| Compound | Symmetry | Case | Theory | Remark | Result |
|---|---|---|---|---|---|
| D024 TiPd3 | P63/mmc | Sr substituting for Ti (site 2 of 2), 1 in 12 | GGA-PBEsol | - | substitution energy 1.15 eV |
| RbF2 | I4/mmm, No. 139 | - | HSE | - | calculated band gap 0.00 eV |
| YScAlN3 | P3m1, No. 156 | neutral Sc-site vacancy (site 1 of 2), supercell of 48 atoms | DD-r2SCANH | doubtful: the moment doesn't fit the electron count, so bands are partly filled on this k-mesh | calculated widest gap near the Fermi level 0.461 eV; calculated gap between filled and empty levels 0.000 eV; net spin moment of the cell 1.5 μB; largest spin moment on one atom 0.193 μB |
| ordered CdS0.4Se0.6 (100) | I-4m2, No. 119 | 6.3-Å-thick slab | GGA-PBEsol | - | surface energy 0.40 J/m2 |